{"compound": "reaction AlH2(hfac)* → AlH(hfac)* + H* on Cu(111)", "system": "hfac: hexafluoroacetylacetonate", "method": "rev-vdW-DF2", "remark": "the saddle is mainly another motion than the bond's breaking", "breaking Al-H bond distance at the TS [angstrom]": 2.05, "imaginary frequency of the transition state (magnitude, rigid slab) [cm⁻¹]": 199, "Bader charge on the adsorbate in the transition state (net) [e]": 0.13, "zero-point energy contribution to the forward activation barrier [eV]": -0.02}